Calculated properties

According to HSEsol, a (010) film of Mn$_2$Rh$_3$Ge (thickness t ≈ 13 Å (ordered-cell indices)) has a net spin moment of 1.6 μ_B/atom. At the r²SCAN+D3(BJ) level, monoclinic K$_2$RuBr$_6$ (space group C2/m) shows a net spin moment of 0.2 μ_B/atom. According to r²SCAN, trigonal NiTi (space group P31m) has a net spin moment of 0.2 μ_B/atom. At the DFT-LDA level, the (110) surface of FeCoNi3 (space group I4mm) (5.2 Å film) shows a net spin moment of 1.3 μ_B/atom. At the HSE level, the (11-20) surface of ScVO3 (space group R-3) (7.7 Å film) shows a net spin moment of 0.4 μ_B/atom. According to DFT-LDA, trigonal TiMnCrO$_6$ (space group P312) (remark: not the ground state) has a net spin moment of 0.6 μ_B/atom. According to r²SCAN, the tetragonal Co$_3$PdNi$_3$(1 0 0) surface (space group I4mm) (5.0 Å thick film) has a net spin moment of 1.2 μ_B/atom. At the GAM level, the tetragonal Co$_2$PtPd(1 0 0) surface (space group P4/nmm) (6.6 Å thick film) shows a net spin moment of 1.2 μ_B/atom. According to r²SCAN, the (110) surface of RhCoZnSn (space group F-43m) (4.3 Å film) has a net spin moment of 0.4 μ_B/atom. According to HSE, the tetragonal Hf$_4$CoAg(1 1 0) surface (space group P4/mmm) (8.9 Å thick film) has a net spin moment of 0.1 μ_B/atom. According to GGA-PBEsol, a (1 1 0)-oriented surface of cubic cerium antimonide (CeSb) (space group Fm-3m) (11.1 Å thick film) has a net spin moment of 0.4 μ_B/atom. At the HSE level, orthorhombic Mn$_3$Ir$_3$Co$_3$Pb$_2$Si (space group Imm2) shows a net spin moment of 1.4 μ_B/atom. According to r²SCAN, trigonal NiCo$_2$Pt (space group P3m1) has a net spin moment of 1.2 μ_B/atom. At the GGA-PBEsol level, the orthorhombic MnFe$_2$Co$_3$(0 1 0) surface (space group Cmmm) (12.0 Å thick film) shows a net spin moment of 2.1 μ_B/atom. At the DFT-LDA level, a sheet of tetragonal PuOI (space group P4/nmm) (1L) shows a net spin moment of 1.7 μ_B/atom. According to GGA-PBEsol, tetragonal TiAu$_2$Cu (space group P4/mmm) has a net spin moment of 0.1 μ_B/atom.